CaHgPb2 [P4/mmm] | r2SCAN, from the optical spectrum | free-carrier plasma frequency ω_p 6.69 eV